1. decomposition of surface-bound SiF2CH3 to surface-bound CH3 and SiF2 on silicon-terminated TaSi2(10-12): harmonic transition-state theory on RPBE//rev-vdW-DF2 log10 of the forward rate constant in s⁻¹ (200 °C) 4.1, log10 of the forward rate constant in s⁻¹ (300 °C) 5.5, log10 of the forward rate constant in s⁻¹ (400 °C) 6.5, log10 of the backward rate constant in s⁻¹ (300 °C, per site at unit coverages) 8.5
2. gaseous InCl3(AsH3): PBE0-D3(BJ) In-Cl distance (centre to ligand) 2.325 Å, In-As distance (centre to ligand) 2.798 Å, intrinsic atomic orbital charge on the central In 0.87 e, Bader charge on the central In 1.58 e
3. wurtzite AlN [P63mc], N on Al's site, net spin 1 μB at charge +3 and 0 μB at charge +2, in a metastable form at charge +2: DD-r2SCAN + one-dimensional multiphonon theory with HSE06 coupling (remark: the repulsion is overstated; such values missed their lab check badly, and real capture can be far faster) direct multiphonon capture cross-section at 300 K (hole capture at charge +2) 1e-20 cm²
4. elemental silver [#225], freestanding NW (wire axis ∥ [100], D = 1.06 nm), 21 atoms in one repeat length: PBEsol on rescaled r2SCAN geometries density of states at the Fermi level 0.305 states/(eV atom)
5. Pca2_1 HfO2 (110) slab in vacuum (8 cation layers), polar along c, each face carrying 1 NH in place of 1 O per 36 Å²: r2SCAN+rVV10 (remark: not checked against measurements) mean cation Bader charge in cation layer 1 (counted from the surface, mean of both faces) 2.55 e, mean cation Bader charge in cation layer 2 (counted from the surface, mean of both faces) 2.63 e, mean cation Bader charge in cation layer 3 (counted from the surface, mean of both faces) 2.66 e, mean cation Bader charge in cation layer 4 (counted from the surface, mean of both faces) 2.66 e
6. bare (100) face of TiN, reaction [C6H6N]* + Ru(C6H6)(chd) → [C6H6N]Ru(C6H6)* + chd (Ru(C6H6)(chd) = (benzene)(1,3-cyclohexadiene)ruthenium) at a full inhibitor layer of aniline (bound by aniline → C6H6N* + ½ H2; 4.5 per nm²), less one molecule per cell,, slab cell with a surface area of 1.78 nm²: r2SCAN+rVV10 (remark: not checked against measurements; a spectator ligand has slipped on or left its metal; the separated products may be too high) reaction energy (from the separated reactants to the separated products) 1.15 eV
7. the aqueous equilibrium [Y(H2O)8]³⁺ + HO2⁻ ⇌ [Y(HO2)(H2O)6]²⁺ + 2 H2O, ligand, in any protonation state: peroxide: PBE0-D3(BJ)/SMD//B3LYP-D4 with 12 explicit outer waters (remark: the same calculation in ωB97M-V/SMD missed its lab check; the method's mean absolute error on like measurements is 2.2 log units) log10 of the binding constant at 25 °C 6.7
8. (Mg, Sn)-codoped w-GaN with Mg on 4.17% and Sn on 4.17% of cation sites, zero stress, one Ga44Mg2Sn2N48 special quasirandom structure (SQS): LDA (remark: not checked against measurements) longitudinal sound speed along c at open circuit 7.98 km/s